DFT results

Within PBE+D3, In6Se3Te2S (space group Cm) (remark: doubtful: it includes the strain energy of another functional's geometry) is found to have an energy of mixing from In2SeS and In2SeTe in the R3m structure of -3.948 meV/atom.